First-principles data

## WMoC2 (space group Pmm2)
HISS results
volume per atom: 10 Å^3/atom